Computed values

With r2SCAN, we obtain for monoclinic VAgF<sub>6</sub> [C2/m] an Ag 4d electron count per atom (filled states) of 9.8, a normalized first moment of the occupied Ag 4d projected density of states about the VBM of -0.75 eV, a V 3d electron count per atom (filled states) of 2.6, a normalized first moment of the occupied V 3d projected density of states about the VBM of -5.75 eV, a F 2p electron count per atom (filled states) of 5.5 and a normalized first moment of the occupied F 2p projected density of states about the VBM of -4.17 eV.
Calculations on CaLaFeMoO6 [Pc] with r²SCAN+U yield a Mo 4d electron count per atom (filled states) of 3.7, a normalized first moment of the occupied Mo 4d projected density of states about the VBM of -4.10 eV, an O 2p electron count per atom (filled states) of 5.0 and a normalized first moment of the occupied O 2p projected density of states about the VBM of -3.80 eV.
Calculations on rhombohedral PuCu<sub>3</sub>Se<sub>3</sub> [R-3] with r2SCAN yield a Cu 3d electron count per atom (filled states) of 9.8, a normalized first moment of the occupied Cu 3d projected density of states about the VBM of -2.58 eV, a Pu 6d electron count per atom (filled states) of 2.2, a Pu 5f electron count per atom (filled states) of 5.4, a normalized first moment of the occupied Pu 5f projected density of states about the VBM of -1.14 eV and a Se 4p electron count per atom (filled states) of 4.7.
Calculations on triclinic Eu<sub>2</sub>B<sub>5</sub>O<sub>9</sub>(OH)·H<sub>2</sub>O [P1] with r2SCAN yield a Eu 5d electron count per atom (filled states) of 0.7, a normalized first moment of the occupied Eu 5d projected density of states about the VBM of -7.11 eV, a Eu 4f electron count per atom (filled states) of 7.0, a normalized first moment of the occupied Eu 4f projected density of states about the VBM of -0.09 eV, a H 1s electron count per atom (filled states) of 0.3 and a normalized first moment of the occupied H 1s projected density of states about the VBM of -10.63 eV.